First-principles data

CaCu<sub>2</sub>V<sub>2</sub>O<sub>8</sub> in P2<sub>1</sub>/c
functional: r2SCAN+U
mean free path at which the normalized cumulative κ<sub>ph</sub> reaches 0.5 at room temperature in r²SCAN+U BTE calculations: 14.9 nm
r2SCAN+U BTE 4ph share of heat-carrying phonon scattering at room temperature: 17.0 %